Within r²SCAN, an O atom (bonded to 1 In, 2 Ga and 1 Zn; 3.36 Å from the defect) at an O vacancy holding one H (charge -1; as H on metal; the missing O was bonded to 1 In, 1 Ga and 1 Zn; nearest metals In at 1.8 Å, Zn at 2.1 Å, Ga at 2.3 Å, In at 3.2 Å and In at 3.3 Å) in amorphous phase of In-Ga-Zn-O with 2:3:1 cation stoichiometry (remark: not checked against measurements; a learned potential made the glass; it may ionize in a larger cell; metals trap two of the electrons, and in HSE06 such forms are almost never as stable as charge +1; includes a lasting rearrangement of the glass; without the cell's charged background, about 0.2 eV higher per unit of positive charge; with the core hole its sign may differ) is found to have an O 1s XPS binding energy shift (initial-state approximation) referenced to the mean of all O sites in the defect-free film of 0.15 eV and a ΔEB(O 1s, initial state) with respect to the same site in the defect-free cell of -0.19 eV.
Within r2SCAN ΔSCF on r2SCAN+rVV10 geometries, a C atom (in CH3; bonded to 3 H, and to Si of the surface) of reacted AlMe3 (split into C2H7AlO (with OH from the slab, with no bond to the surface) and CH3 (on Si)) on Si0.5Ge0.5(100), with OH on each dimer's Si and H on its Ge, on alternate sides of the row (coverage 0.82 per nm²) (remark: its lab check passed, but had no case like this; one random arrangement of the alloy; other products may be lower) is found to have a C 1s core-level binding energy (CLBE, from the surface's pre-adsorption vacuum level, aligned to one measured peak) of 288.54 eV.
Si2Cl6* → SiCl2SiCl3* + Cl* over Si-terminated CoSi2(111) in the presence of 5.4 CH2CHCH2 per nm² (surface cell area 1.12 nm²) was studied in harmonic transition-state theory on RPBE//rev-vdW-DF2 (remark: the surface itself rearranges; the barrier may be too high, as the path starts above the reactants' lowest state; the layer rearranges into a higher form than its reference, and a lower one may exist; the barrier may be too low, as DFT didn't follow the whole path; may be too fast, as any rise to the separated fragments isn't counted; the reactant is unbound in this method, so this means little), where its log10(k1/s⁻¹), forward step, T = 200 °C equals -4.4, its log10(k1/s⁻¹), forward step, T = 300 °C equals -1.4 and its log10(k1/s⁻¹), forward step, T = 400 °C equals 0.8.
A C atom (in C4H10O3P; bonded to 2 H and 2 C; one of 2 alike) of reacted BuPO3H2 (split into C4H10O3P (on Hf) and H (on O)) on a-HfO2 with OH coverage of 6.7 nm⁻² (at a coverage of 0.42/nm²) was studied in HSE06 ΔSCF on r2SCAN+rVV10 geometries (remark: its lab check passed, but had no case like this; one small patch, and a learned potential made the glass; other products may be lower), where its C 1s core-level binding energy (CLBE, from the surface's pre-adsorption vacuum level, aligned to one measured peak) equals 289.85 eV.